Calculated properties

unimolecular rate theory on CCSD(T)//PBE0-D3(BJ) run on gaseous PhMe, 10 Pa in N2 carrier gas at 100 Pa (remark: the same calculation in ωB97M-V missed its lab check on main-group rates; faster routes may be missing) finished: log10 of the upper limit to the total single-step unimolecular decomposition rate in s⁻¹ at 100 °C = -36.6, log10 of the upper limit to the total single-step unimolecular decomposition rate in s⁻¹ at 200 °C = -25.4, log10 of the upper limit to the total single-step unimolecular decomposition rate in s⁻¹ at 300 °C = -18.1, log10 of the upper limit to the total single-step unimolecular decomposition rate in s⁻¹ at 400 °C = -12.9, T(k_tot,upper = 0.01 s⁻¹) for one-step unimolecular decomposition = 785 °C
r2SCAN+rVV10 run on calcium-doped Hf0.5Zr0.5O2, monoclinic P21/c polymorph, 6.25% cation-site substitution, 3.12% of O sites vacant as compensation, Hf15Zr15Ca2O62 SQS supercell, one configuration, matched to the polar phase's (001) plane at -2% biaxial strain, own lowest-energy orientation (remark: not checked against measurements) finished: mean static dielectric constant at fixed strain = 17.3, out-of-plane static permittivity at fixed strain, long axis along the film normal and twofold axis in plane = 15.2, mean electronic dielectric constant = 4.64, minimum principal static dielectric constant (clamped, constant strain) = 14.8, intermediate principal clamped static permittivity ε^S = 18.0, largest principal low-frequency dielectric constant, clamped (fixed strain) = 18.9
r2SCAN+rVV10 run on monoclinic HfO2(-111) hydroxylated to 2.3 bridged and 2.3 terminal OH groups/nm², C atom (in C12H14Hf; bonded to H, 2 C and Hf; one of 8 alike) of the adsorbed product of the step O-H* + O-Hf(MeCp)2(OMe)* → (O)2Hf(MeCp)2* + MeOH (earlier: Hf(MeCp)2Me(OMe) binds at O-H and loses Me as CH4), coverage 0.76 × 10¹⁴ cm⁻² (remark: the product may have lower forms) finished: internuclear distance of the carbon-hydrogen bond = 1.08 Å, minimum C–C bond length = 1.41 Å, longest C-C bond distance = 1.42 Å, internuclear distance of the carbon-hafnium bond = 2.53 Å, z − z(top heavy atom of the adsorbate-free surface) = 1.6 Å
PBEsol ΔSCF on HSE06 geometries run on Al2O3/Ge(001), Al atom (bonded to 4 O at 1.74 to 1.79 Å; 4.9 Å into the amorphous Al2O3 from the interface) in a stack (remark: atoms' shifts narrowly missed their lab check; one small model of the interface; the frozen core made Al's shifts 12% off in test molecules) finished: aluminum 2p binding energy minus its average over the interior of the amorphous Al2O3 layer = -0.02 eV, initial-state shift ΔEB of the Al 2p level relative to its mean in the interior of the amorphous Al2O3 = 0.00 eV, core-hole screening contribution to the Al 2p shift with respect to the average line in the interior of the amorphous Al2O3 = -0.02 eV
rev-vdW-DF2 run on B incorporated interstitially just under the mixed Al–Sc termination of Al3Sc(111), 1.1 B nm⁻², minimum-energy site for 2.15 Å ≤ depth ≤ 4.3 Å (remark: this method missed its lab check on pure metals; a host atom moved far off its site) finished: absorption energy of B relative to BH3(g) − 3/2 H2(g) (negative = exothermic) = 0.05 eV, E_rel with respect to B_ads = 0.41 eV
PBEsol run on perovskite-structured BaZrO3, epitaxial (001) film, -1% in-plane biaxial strain, I4/mcm symmetry, axes apc ≤ bpc (remark: the same calculation in PBEsol on the r2SCAN+rVV10 structure missed its lab check) finished: electronic dielectric constant along a = 4.93, high-frequency relative permittivity ε∞ in the b direction = 4.93, high-frequency dielectric constant along c = 4.99
transition-state theory on ωB97M-V//r2SCAN+rVV10 run on amorphous SiO2 with 4.1×10¹⁴ OH/cm², CF3COOH adsorbed, A = 1.45 nm² per cell (remark: not checked against measurements; one patch of a glass that a learned potential made; the slab has a lower form) finished: Arrhenius activation energy for molecular desorption (250 °C) = 0.88 eV, log10(k_des/s⁻¹) for molecular desorption at 150 °C = 7.3, log10(k_des/s⁻¹) for molecular desorption at 250 °C = 9.3, log10(k_des/s⁻¹) for molecular desorption at 350 °C = 10.7, log10(k_des/s⁻¹) for molecular desorption at 450 °C = 11.6
DD-PBE0 run on interstitial O in amorphous In-Ga oxide (In:Ga = 3:1), at a site where it rests at charge 0 as a peroxide ion, with O bonded to In at 2.20 Å, In at 2.24 Å, and O bonded to Ga at 1.89 Å, In at 2.14 Å (remark: a learned potential made the glass; not checked against measurements, and a related check on crystals missed; one site in one model) finished: (-2/0) charge transition level below the CBM = 0.88 eV, (-2/0) charge transition level above the VBM = 2.12 eV
transition-state theory on optB88-vdW//r2SCAN+rVV10 run on clean TiN(100) surface, reaction MoCl5 → MoCl4* + Cl* at a full inhibitor layer of trichloro(propyl)silane (bound by Si(nPr)Cl3 → SiC3H7Cl2* + Cl*; 1.7 per nm²), less one molecule per cell,, 1.78 nm² slab cell, gas phase at 10 Pa (remark: not checked against measurements; an unconfirmed saddle; its electronic state is in doubt; with estimated vibrations) finished: Arrhenius activation energy of the reaction from the adsorbed state at 400 °C = 0.97 eV, lg(k/s⁻¹) for the reaction starting from the adsorbed state, 400 °C = 6.0, log10(k_−1/s⁻¹) for the reverse step at 400 °C = 6.1, base-10 logarithm of the per-site forward rate in s⁻¹ at 400 °C, assuming no reverse reaction = 4.1
RPBE//rev-vdW-DF2 run on CH2N(ads) → HCN(ads) + H(ads) on the Mo(321) surface (remark: not checked against measurements) finished: reaction energy for separately adsorbed reactants and products = -0.55 eV
r2SCAN run on zinc-blende SiGe, H–H defect pair (H_i–H_i), ordered alloy, q = 0 (remark: such values missed their lab check; one k-point can split like atoms by about 0.3 eV) finished: initial-state chemical shift of the Ge 2p binding energy with respect to the defect-free host, averaged over 6 atoms located 2.8 Å from the center of the defect = 0.01 eV, initial-state chemical shift of the Ge 2p binding energy with respect to the defect-free host, averaged over 2 atoms located 4.8 Å from the center of the defect = -0.06 eV
HSE06 run on rhombohedral yttrium oxyfluoride (R-3m), interstitial Zn atom (remark: a further charge may be stable; a lower state may be missing; this method missed its lab check) finished: maximum stable charge state = 2 e, lowest stable charge state = 0.00 e
PBE0-D3(BJ)//ωB97X-D3(BJ) run on the gas-phase dissociative ionization e⁻ + ScCl2Br → ScCl2⁺ + Br + 2 e⁻ (remark: not checked against measurements) finished: thermodynamic threshold energy at 0 K = 11.56 eV
r2SCAN+rVV10 on rescaled rev-vdW-DF2 geometries run on one C atom replacing one Al atom 2.3 Å under the Al-terminated (001) face of theta-phase CuAl2, off-site relaxation of C (remark: the same calculation in rev-vdW-DF2 missed its lab check on pure metals; a whole plane shifted sideways, so it may depend on the slab's size; metastable, as a structure with a displaced host atom lies lower) finished: reaction energy for C substitution on the Al site, consuming CH4(g) and producing 2 H2(g) and Al(s) = 3.74 eV, impurity segregation energy, E(this site) − E(same site type 4.7 Å deep) = -0.01 eV
RPBE-D3//r2SCAN+rVV10 run on AlMe3 adsorbed on bare β-Ga2O3(010), molecularly adsorbed at 0.73 per nm² (remark: not checked against measurements; partly dissociated, with a bond stretched by over 18%; counts from the monomer, though the vapour can be largely dimers; the surface is metastable, as it has a lower form; at best metastable, as a reacted form is lower in r2SCAN+rVV10) finished: E_slab+ads − E_slab − E_ads,free = -2.09 eV
BEEF-vdW on rev-vdW-DF2 geometries run on (0001)-oriented α-Al2O3 with a hydroxylated surface (15.3 bridging OH sites/nm²), ordered monolayer of the aminosilane C6H17NSi (O-H* + R-SiMe2(NMe2) → O-SiMe2R* + HNMe2, R = ethyl), molecular coverage 2.04 nm⁻², 2 per periodic cell (remark: this kind of calculation missed its lab check; such changes were mostly too negative) finished: coating-induced work function change Δφ from the vacuum level shift under flat-band conditions = 0.28 eV
r2SCAN run on amorphous InGaZnO_x (In/Ga/Zn molar ratio 1/1/2), O atom (bonded to 1 In and 3 Zn at 1.92 to 2.28 Å), defect-free, melt-quenched sample 2 (remark: such values missed their lab check; a learned potential made the glass) finished: nuclear quadrupole coupling constant C_Q of ¹⁷O = -1.79 MHz, quadrupolar asymmetry parameter ηQ = 0.80
transition-state theory on r2SCAN+rVV10 run on clean (11-20) surface of GaN, reaction Mg (adatom) + Ga (top layer) → Mg (top layer) + Ga (adatom) (an adatom's exchange into the top layer), A = 1.14 nm² per surface cell (remark: not checked against measurements) finished: log10 of k in 1/s for the activated step at a temperature of 700 °C = 9.5, log10 of k in 1/s for the activated step at a temperature of 900 °C = 10.1, log10 of k in 1/s for the activated step at a temperature of 1100 °C = 10.5
RPBE+D4 run on Sn at the coherent Cu(111)/bilayer h-BN interface, 1 solute per 0.66 nm², 1:1 surface unit cell match, twist angle 0°, BN strain 0.7% and 0.7% (remark: the same calculation in r2SCAN missed its lab check; an idealized interface, with no sites tried inside the BN; includes a transfer of charge that parted faces wouldn't have) finished: Rice-Wang change in cleavage work per impurity atom (negative when embrittling), impurity left on the BN side of the cleaved interface = 3.29 eV
r2SCAN run on cubic boron nitride, vacancy-mediated Al diffusion on the B sublattice, path: the lowest for long-range travel, charge -3 (remark: not checked against measurements) finished: migration barrier = 3.34 eV
transition-state theory with Eckart tunneling on r2SCAN-D4//ωB97X-D3(BJ) run on gas-phase oxidative addition Mo(CH2CHCH2)Cp(CO) + H2 → MoH2(CH2CHCH2)Cp(CO) (remark: the same calculation in ωB97M-V missed its lab check on rates; in ωB97M-V at 300 °C it's limited by collisions, so only an upper bound; overstated, as the saddle lies below the reactants; may be far slower at low pressure) finished: log10 k_HPL at 100 °C (k in cm³/molecule/s) = -8.8, log10 k_HPL at 200 °C (k in cm³/molecule/s) = -8.8, log10 k_HPL at 300 °C (k in cm³/molecule/s) = -8.7, log10 k_HPL at 400 °C (k in cm³/molecule/s) = -8.7
harmonic transition-state theory on optB88-vdW//rev-vdW-DF2 run on TiBr4(ad) + H(ad) → TiBr3(ad) + HBr(ad) on TiSi2(021) (C49 phase, Si termination, a < c < b) (remark: the same calculation in rev-vdW-DF2 missed its lab check on barriers; the surface itself rearranges; probably too high; only an estimate, as no saddle converged) finished: log10 of the reverse rate constant in s⁻¹ at 300 °C, per site at unit coverages = 10.6
r2SCAN-D4//ωB97X-D3(BJ) run on gas-phase dissociative ionization e⁻ + LaCl2(SMe) → LaCl2 + SMe⁺ + 2 e⁻ (remark: not checked against measurements) finished: thermodynamic threshold energy at 0 K = 12.70 eV
ωB97M(2)//ωB97M-V run on the gas-phase reaction GaBr3 + H2O → GaBr2(OH) + HBr (remark: not checked against measurements; the saddle lies below the separated products; the barrier from the reactants' complex may be much higher) finished: single-step enthalpy barrier at 298 K from separated reactants = 40.9 kJ/mol
r2SCAN run on amorphous InGaZnO4, Ga atom (with a share of the trapped electrons; neighbours O at 1.87, 1.88 and 1.98 Å; nearest metal Ga at 2.53 Å; 1.46 Å from the defect) at an O vacancy (charge 0; the missing O was bonded to 2 Ga and 1 Zn; nearest metals Ga at 1.4 Å, Ga at 1.5 Å, Zn at 2.8 Å, In at 2.9 Å and In at 3.4 Å) (remark: a learned potential made the glass; includes a lasting rearrangement of the glass) finished: ns(defect) − ns(no defect) within the same atom's sphere = 0.07
rev-vdW-DF2 run on Rh_3 cluster supported on a MoS2 monolayer, prior to any reaction with the substrate (remark: the same calculation in r2SCAN+rVV10 missed its lab check; rests on an intact structure that is metastable against reacting with the surface) finished: energy of the heaped or upright form less the flat-lying form = 0.71 eV
HSE06 on r2SCAN geometries run on amorphous In2O3, In atom (bonded to 6 O; to 5 O without the defect; 2.90 Å from the defect) at interstitial H (charge -1; as a hydroxyl; nearest metals In at 2.7 Å, In at 2.9 Å, In at 2.9 Å, In at 3.0 Å and In at 3.2 Å) (remark: such values missed their lab check, which had only other elements; a learned potential made the glass; the structure isn't a minimum in HSE06; it may ionize in a larger cell; metals trap two of the electrons, and in HSE06 such forms are almost never as stable as charge +1; includes a lasting rearrangement of the glass) finished: ¹¹⁵In nuclear quadrupole coupling constant (C_Q) = -176 MHz
HSE06 on r2SCAN geometries run on amorphous oxide of In and Ga in the atomic ratio 1:5, O atom (bonded to 3 Ga; 3.85 Å from the defect) at interstitial H (charge -1; as a hydroxyl; nearest metals Ga at 2.3 Å, Ga at 2.4 Å, In at 2.6 Å, Ga at 2.8 Å and Ga at 3.0 Å) (remark: such values missed their lab check; a learned potential made the glass; metals trap two of the electrons, and in HSE06 such forms are almost never as stable as charge +1) finished: nuclear quadrupole coupling constant C_Q of ¹⁷O = 5.11 MHz
r2SCAN+rVV10//rev-vdW-DF2 run on reaction W(C6H6)2(g) + 5 SiH2I2(g) → WSi2(s) + 3 SiI2(g) + 6 C2H2(g) + 3 H2(g) + 4 HI(g) (remark: this method missed its lab check, putting depositions too far uphill) finished: E_elec(products) − E_elec(reactants) = 18.53 eV, Gibbs free energy of reaction at 200 °C and 1 bar partial pressure of each gas = 10.41 eV, Gibbs free energy of reaction at 300 °C and 1 bar partial pressure of each gas = 8.91 eV, Gibbs free energy of reaction at 400 °C and 1 bar partial pressure of each gas = 7.39 eV
harmonic transition-state theory on r2SCAN+rVV10//rev-vdW-DF2 run on the reaction SiHCH3* → SiCH3* + H* on Si-terminated TaSi2(10-12) (remark: the same calculation in rev-vdW-DF2 missed its lab check on barriers; the surface itself rearranges) finished: log10(kf/s⁻¹) at 200 °C = 12.6, log10(kf/s⁻¹) at 300 °C = 12.7, log10(kf/s⁻¹) at 400 °C = 12.7
r2SCAN on PBEsol geometries run on amorphous phase of Mo80C20, structure obtained by quenching the liquid (remark: a learned potential made the glass) finished: electronic density of states at the Fermi energy = 0.63 states/(eV atom)
harmonic transition-state theory on optB88-vdW//rev-vdW-DF2 run on elementary step cyclo[C(CH)CCCHCH]* ⟶ CHC(C)CHCHC* on the Si-terminated (111) facet of NiSi2 (remark: the same calculation in rev-vdW-DF2 missed its lab check on barriers; the surface itself rearranges; the saddle has no imaginary mode on a rigid slab) finished: log₁₀ of the backward rate constant kb (s⁻¹) at 300 °C = 2.9